Calculated properties

| Crystal | Symmetry | System | Theory | Remark | Result |
|---|---|---|---|---|---|
| Sn2Sb2Te5 | P-3m1 | holes | HSE06 + spin-orbit coupling | - | thermopower S with 1e+21 carriers/cm³ at 600 K 63 uV/K |
| As₄Ca₂CoNi₃ | P4̄m2, #115 | - | r2SCAN + spin-orbit coupling | - | magneto-crystalline anisotropy energy density K_MCA -0.38 MJ/m³; magnetocrystalline energy -0.38 meV per magnetic atom |
| Hf4IrSi | P4/mcc | 193Ir Mössbauer spectrum | r2SCAN meta-GGA | - | ΔE_Q(Ir) -4.49 mm/s; V_zz at the Ir nucleus -29.1 ×10²¹ V/m²; Ir-site field-gradient asymmetry parameter 0.00 |
| CPtTi₃ | R3̄c, #167 | - | r2SCAN meta-GGA | - | V_zz at the Pt nucleus -10.9 ×10²¹ V/m²; Pt-site field-gradient asymmetry parameter 0.00 |
| lithiowodginite (LiO₈Ta₃) | - | titanium-for-tantalum substitution (Ti_{Ta}), at (0.24, 0.09, 0.75), Wyckoff 8f, defect E_form minimized over allowed chemical potentials | r2SCAN with HSE06 band edges | - | formation energy in the +3 charge state with the Fermi level at the valence band maximum -1.04 eV; formation energy in the +2 charge state with the Fermi level at the valence band maximum -0.29 eV; formation energy in the +1 charge state with the Fermi level at the valence band maximum 0.57 eV |
| Nb₄O₁₁Sr | P6₃22, #182 | - | r2SCAN meta-GGA | - | hole Fröhlich coupling constant 4.03; stabilisation energy of the hole polaron 346 meV |
| CaF₆Ga | Fm3̄m, #225 | - | HSE06 hybrid DFT | - | calculated electronic band gap 0.59 eV |
| Sb₂Ti₅V | P4̄m2, #115 | - | r2SCAN + spin-orbit coupling | - | magneto-crystalline anisotropy energy density K_MCA -0.14 MJ/m³; magnetocrystalline energy -0.12 meV per magnetic atom |
| GaPrPt | Pnma, #62 | - | r2SCAN meta-GGA | - | V_zz at the Pt nucleus 27.1 ×10²¹ V/m²; Pt-site field-gradient asymmetry parameter 0.18 |
| AuC₂GeMn₄ | P6̄m2, #187 | - | r2SCAN meta-GGA | - | V_zz at the Au nucleus -15.6 ×10²¹ V/m²; Au-site field-gradient asymmetry parameter 0.00; magnitude of C_Q(Au) 206 MHz; highest nuclear quadrupole resonance frequency of gold 103 MHz |
| Ag5Au | Cmmm | 197Au Mössbauer spectrum | r2SCAN meta-GGA | - | ΔE_Q(Au) -0.04 mm/s |
| a-Si₀.₆Ge₀.₄O₂ on top of MoSe₂ monolayer | - | - | r2SCAN with hybrid band edges | a learned potential made the glass; this method failed its lab check | conduction band offset (Si₀.₆Ge₀.₄O₂ relative to MoSe₂) 1.373 eV; valence band offset (hole barrier) 5.37 eV |
| Ag2HgF5 | C2/c | - | r2SCAN meta-GGA | - | V_zz at the Ag nucleus -4.74 ×10²¹ V/m²; Ag-site field-gradient asymmetry parameter 0.03; V_zz at the Hg nucleus -27.2 ×10²¹ V/m²; Hg-site field-gradient asymmetry parameter 0.71; magnitude of C_Q(Hg) 255 MHz; highest nuclear quadrupole resonance frequency of mercury 138 MHz |
| AuSn | I4/mmm | - | r2SCAN meta-GGA | - | V_zz at the Au nucleus -5.14 ×10²¹ V/m²; Au-site field-gradient asymmetry parameter 0.42; magnitude of C_Q(Au) 68.0 MHz; highest nuclear quadrupole resonance frequency of gold 35.0 MHz |
| Zr2Pt2In | P4/mbm | - | r2SCAN meta-GGA | - | V_zz at the Pt nucleus 23.8 ×10²¹ V/m²; Pt-site field-gradient asymmetry parameter 0.58 |
| GdMgCuAs2 | P3m1 | - | r2SCAN + spin-orbit coupling | - | magneto-crystalline anisotropy energy density K_MCA 0.024 MJ/m³; magnetocrystalline energy 0.016 meV per magnetic atom |
| Sr6IrAu | C2/m | - | r2SCAN+rVV10 | - | magnitude of C_Q(Au) 79.8 MHz; highest nuclear quadrupole resonance frequency of gold 40.3 MHz |
| Al₅La₃S₁₂ | Ia3̄d, #230 | T = 300 K | r2SCAN meta-GGA | - | 50% thermal conductivity accumulation frequency at 100 nm grain size 46 cm^-1; 90% thermal conductivity accumulation frequency at 100 nm grain size 193 cm^-1 |
| orthorhombic iron ditelluride | - | conduction-band electrons | HSE06 + spin-orbit coupling | - | thermopower S with 1e+18 carriers/cm³ at 300 K -598 uV/K; thermopower S with 1e+19 carriers/cm³ at 300 K -402 uV/K; thermopower S with 1e+20 carriers/cm³ at 300 K -227 uV/K; thermopower S with 1e+21 carriers/cm³ at 300 K -122 uV/K |
| t-lanthanum vanadate | - | chromium-for-vanadium substitution (Cr_{V}), optimal growth conditions for forming the defect | r2SCAN with HSE06 band edges | - | formation energy in the +1 charge state with the Fermi level at the valence band maximum -2.89 eV; formation energy in the 0 charge state with the Fermi level at the valence band maximum 0.03 eV; formation energy in the -1 charge state with the Fermi level at the valence band maximum 3.44 eV |
| CuSr₂ | Pnma, #62 | - | r2SCAN+rVV10 | - | occupied Cu 3d band center relative to the Fermi level -2.98 eV |
| Fe₂ScZr | P4/mmm, #123 | - | r2SCAN + spin-orbit coupling | - | scandium orbital moment m_orb for S ∥ c -0.002 μB; zirconium orbital moment m_orb for S ∥ c -0.023 μB; iron orbital moment m_orb for S ∥ c 0.058 μB; scandium orbital moment m_orb for S ∥ a -0.002 μB; zirconium orbital moment m_orb for S ∥ a -0.019 μB |
| AuIn₂La | Cmcm, #63 | 197Au Mössbauer resonance | r2SCAN meta-GGA | - | ΔE_Q(Au) 0.70 mm/s; V_zz at the Au nucleus 6.40 ×10²¹ V/m²; Au-site field-gradient asymmetry parameter 0.43 |
| In₅Sn | C2/m, #12 | - | r2SCAN meta-GGA | - | formation energy relative to the convex hull 38 meV per atom |
| M-type terbium tantalate | - | antisite tantalum on the terbium sublattice (Ta_{Tb}) | r2SCAN with HSE06 band edges | further charges may be stable; 4f levels left out | (1-/0) defect level below the bottom of the conduction band 0.46 eV |
| N₁₂P₆SZn₄ | I4̄3m, #217 | T = 300 K | r2SCAN meta-GGA | - | wavenumber below which vibrational modes carry 50% of the heat current 63 cm^-1; wavenumber below which vibrational modes carry 90% of the heat current 132 cm^-1 |
| HgRb₂STe | P2₁/m, #11 | - | r2SCAN+rVV10 | - | V_zz at the Hg nucleus 57.2 ×10²¹ V/m²; Hg-site field-gradient asymmetry parameter 0.53; magnitude of C_Q(Hg) 535 MHz; highest nuclear quadrupole resonance frequency of mercury 280 MHz |
| Au₂InPd₆ | C2/m, #12 | - | r2SCAN meta-GGA | - | V_zz at the Au nucleus -4.96 ×10²¹ V/m²; Au-site field-gradient asymmetry parameter 0.03; magnitude of C_Q(Au) 65.7 MHz; highest nuclear quadrupole resonance frequency of gold 32.8 MHz |
| CaLa₂Ni₃Pt₆ | R3̄m, #166 | - | r2SCAN meta-GGA | - | V_zz at the Pt nucleus -26.6 ×10²¹ V/m²; Pt-site field-gradient asymmetry parameter 0.20 |
| IrLa₂Rh₃Sb₄ | P4̄m2, #115 | - | r2SCAN meta-GGA | - | V_zz at the Ir nucleus -15.8 ×10²¹ V/m²; Ir-site field-gradient asymmetry parameter 0.00 |
| IrO₆Sr₂Zr | I4/m, #87 | - | r2SCAN meta-GGA | - | Curie point T_c 233 K; D_sw 631 meV Å²; magnetic exchange stiffness (A_ex) 1.9 pJ/m |
| Pm-3m LaSn3(110) on I4mm Pb2ZrTiO6(100) [perovskite (110)] | - | - | r2SCAN+rVV10 | this method failed a lab check: work of separation | interfacial work of separation 1.40 J/m^2 |